Task: estimate the r²SCAN+rVV10 result for the Ga(010)–1L InSe interface.
Answer: work of separation without relaxation 0.408 J m-2, height of the monolayer above the substrate surface 2.793 angstrom, contact work function 4.718 eV and ΔE$_{vac}$ on adding the sheet -0.322 eV

Q: What does r²SCAN+rVV10 give for the VTe$_2$–1L PdSe$_2$ interface?
A: The work of separation without relaxation is 0.282 J m-2, the height of the monolayer above the substrate surface is 3.353 angstrom, the contact work function is 4.825 eV and the ΔE$_{vac}$ on adding the sheet is 0.069 eV.

Task: estimate the r²SCAN+rVV10 result for monolayer MoSSe (Se side down) on CoSi2(111).
Answer: work of separation without relaxation 0.394 J m-2, height of the monolayer above the substrate surface 3.118 angstrom, contact work function 5.280 eV and ΔE$_{vac}$ on adding the sheet 0.471 eV

Q: What does r²SCAN+rVV10 give for the TaSe$_2$–1L PdSe$_2$ interface?
A: The work of separation without relaxation is 0.303 J m-2, the height of the monolayer above the substrate surface is 3.096 angstrom, the contact work function is 5.600 eV and the ΔE$_{vac}$ on adding the sheet is -0.176 eV.

Task: estimate the r²SCAN+rVV10 result for monolayer HfSe2 on Ir(111) (remark: the sheet didn't stay whole).
Answer: work of separation without relaxation 1.849 J m-2, height of the monolayer above the substrate surface 2.431 angstrom, contact work function 5.593 eV and ΔE$_{vac}$ on adding the sheet -0.694 eV

Task: estimate the r²SCAN+rVV10 result for monolayer PdSe2 on V(110) (remark: the sheet didn't stay whole).
Answer: work of separation without relaxation 5.349 J m-2, height of the monolayer above the substrate surface 2.026 angstrom, contact work function 5.008 eV and ΔE$_{vac}$ on adding the sheet 0.168 eV

Q: What does r²SCAN+rVV10 give for the Ca$_2$N–1L TiS$_3$ interface (remark: the sheet didn't stay whole)?
A: The work of separation without relaxation is 3.029 J m-2, the height of the monolayer above the substrate surface is 2.372 angstrom, the contact work function is 3.604 eV and the ΔE$_{vac}$ on adding the sheet is 1.422 eV.

Task: estimate the r²SCAN+rVV10 result for the Tl(0001)–1L GaS interface.
Answer: work of separation without relaxation 0.331 J m-2, height of the monolayer above the substrate surface 3.175 angstrom, contact work function 3.622 eV and ΔE$_{vac}$ on adding the sheet 0.238 eV

Task: estimate the r²SCAN+rVV10 result for monolayer MoSe2 on Tl(0001).
Answer: work of separation without relaxation 0.476 J m-2, height of the monolayer above the substrate surface 3.167 angstrom, contact work function 3.520 eV and ΔE$_{vac}$ on adding the sheet 0.642 eV

Task: estimate the r²SCAN+rVV10 result for the HfN(100)–1L Bi$_2$Te$_3$ interface.
Answer: work of separation without relaxation 1.307 J m-2, height of the monolayer above the substrate surface 2.92 angstrom, contact work function 2.272 eV and ΔE$_{vac}$ on adding the sheet 1.770 eV

Q: What does r²SCAN+rVV10 give for the V(110)–1L HfSe$_2$ interface?
A: The work of separation without relaxation is 2.039 J m-2, the height of the monolayer above the substrate surface is 2.031 angstrom, the contact work function is 5.046 eV and the ΔE$_{vac}$ on adding the sheet is -0.366 eV.

Q: What does r²SCAN+rVV10 give for the graphite–1L MoSi$_2$N$_4$ interface?
A: The work of separation without relaxation is 0.364 J m-2, the height of the monolayer above the substrate surface is 3.291 angstrom, the contact work function is 4.311 eV and the ΔE$_{vac}$ on adding the sheet is 0.145 eV.

Task: estimate the r²SCAN+rVV10 result for the CoSi$_2$(111)–1L SnSe$_2$ interface.
Answer: work of separation without relaxation 1.079 J m-2, height of the monolayer above the substrate surface 2.278 angstrom, contact work function 5.258 eV and ΔE$_{vac}$ on adding the sheet -0.260 eV

Task: estimate the r²SCAN+rVV10 result for the V(100)–1L WSe$_2$ interface (remark: the sheet didn't stay whole).
Answer: work of separation without relaxation 1.955 J m-2, height of the monolayer above the substrate surface 2.334 angstrom, contact work function 3.888 eV and ΔE$_{vac}$ on adding the sheet 0.324 eV

Task: estimate the r²SCAN+rVV10 result for monolayer SnS2 on IrO2(110).
Answer: work of separation without relaxation 0.398 J m-2, height of the monolayer above the substrate surface 2.235 angstrom, contact work function 6.022 eV and ΔE$_{vac}$ on adding the sheet -0.161 eV

Task: estimate the r²SCAN+rVV10 result for the 1T-TaSe$_2$–1L BiOI interface.
Answer: work of separation without relaxation 0.234 J m-2, height of the monolayer above the substrate surface 3.555 angstrom and contact work function 4.842 eV

Q: What does r²SCAN+rVV10 give for monolayer GaTe on VSe2?
A: The work of separation without relaxation is 0.255 J m-2, the height of the monolayer above the substrate surface is 3.577 angstrom, the contact work function is 5.226 eV and the ΔE$_{vac}$ on adding the sheet is -0.308 eV.

Q: What does r²SCAN+rVV10 give for the NiSi$_2$(111)–1L PdS$_2$ interface (remark: the sheet didn't stay whole)?
A: The work of separation without relaxation is 1.493 J m-2, the height of the monolayer above the substrate surface is 2.449 angstrom, the contact work function is 4.690 eV and the ΔE$_{vac}$ on adding the sheet is 0.225 eV.

Task: estimate the r²SCAN+rVV10 result for the Pd(110)–1L α-In$_2$Se$_3$ (tetrahedral In down) interface.
Answer: work of separation without relaxation 1.383 J m-2, height of the monolayer above the substrate surface 1.941 angstrom, contact work function 4.795 eV and ΔE$_{vac}$ on adding the sheet 1.224 eV

Task: estimate the r²SCAN+rVV10 result for the ZrN(100)–1L SnO interface.
Answer: work of separation without relaxation 0.799 J m-2, height of the monolayer above the substrate surface 3.036 angstrom, contact work function 2.281 eV and ΔE$_{vac}$ on adding the sheet 0.981 eV

Q: What does r²SCAN+rVV10 give for the Zn(0001)–1L MoSSe (S side down) interface?
A: The work of separation without relaxation is 0.522 J m-2, the height of the monolayer above the substrate surface is 3.03 angstrom, the contact work function is 4.191 eV and the ΔE$_{vac}$ on adding the sheet is -0.256 eV.

Task: estimate the r²SCAN+rVV10 result for monolayer Bi2Te3 on W(100) (remark: the sheet didn't stay whole).
Answer: work of separation without relaxation 4.010 J m-2, height of the monolayer above the substrate surface 1.856 angstrom, contact work function 4.205 eV and ΔE$_{vac}$ on adding the sheet 0.234 eV

Q: What does r²SCAN+rVV10 give for monolayer MoSi2N4 on Y(10-10)?
A: The work of separation without relaxation is 0.543 J m-2, the height of the monolayer above the substrate surface is 2.56 angstrom, the contact work function is 3.436 eV and the ΔE$_{vac}$ on adding the sheet is -0.111 eV.

Task: estimate the r²SCAN+rVV10 result for monolayer InSe on VTe2.
Answer: work of separation without relaxation 0.235 J m-2, height of the monolayer above the substrate surface 3.634 angstrom, contact work function 4.830 eV and ΔE$_{vac}$ on adding the sheet 0.029 eV

Q: What does r²SCAN+rVV10 give for the PtTe–1L WSi$_2$N$_4$ interface?
A: The work of separation without relaxation is 0.302 J m-2, the height of the monolayer above the substrate surface is 3.515 angstrom, the contact work function is 4.761 eV and the ΔE$_{vac}$ on adding the sheet is -0.183 eV.

Q: What does r²SCAN+rVV10 give for monolayer SnO on Ag(111)?
A: The work of separation without relaxation is 0.815 J m-2, the height of the monolayer above the substrate surface is 2.531 angstrom, the contact work function is 4.525 eV and the ΔE$_{vac}$ on adding the sheet is -0.957 eV.

Task: estimate the r²SCAN+rVV10 result for the Cr(110)–1L phosphorene interface (remark: the sheet didn't stay whole).
Answer: work of separation without relaxation 5.938 J m-2, height of the monolayer above the substrate surface 1.702 angstrom, contact work function 4.997 eV and ΔE$_{vac}$ on adding the sheet -0.717 eV

Q: What does r²SCAN+rVV10 give for monolayer WSe2 on Pd(111)?
A: The work of separation without relaxation is 1.166 J m-2, the height of the monolayer above the substrate surface is 2.441 angstrom, the contact work function is 5.335 eV and the ΔE$_{vac}$ on adding the sheet is -0.746 eV.

Task: estimate the r²SCAN+rVV10 result for monolayer PtTe2 on Pb(100).
Answer: work of separation without relaxation 0.524 J m-2, height of the monolayer above the substrate surface 2.881 angstrom, contact work function 3.943 eV and ΔE$_{vac}$ on adding the sheet 0.582 eV

Task: estimate the r²SCAN+rVV10 result for the AuAl$_2$(111)–1L WSSe (Se side down) interface.
Answer: work of separation without relaxation 0.489 J m-2, height of the monolayer above the substrate surface 2.756 angstrom, contact work function 4.419 eV and ΔE$_{vac}$ on adding the sheet 0.455 eV

Q: What does r²SCAN+rVV10 give for the Zn(0001)–1L h-BN interface?
A: The work of separation without relaxation is 0.324 J m-2, the height of the monolayer above the substrate surface is 3.518 angstrom, the contact work function is 4.225 eV and the ΔE$_{vac}$ on adding the sheet is -0.425 eV.

Task: estimate the r²SCAN+rVV10 result for the NiTe$_2$–1L GaSe interface.
Answer: work of separation without relaxation 0.263 J m-2, height of the monolayer above the substrate surface 3.471 angstrom, contact work function 4.657 eV and ΔE$_{vac}$ on adding the sheet -0.156 eV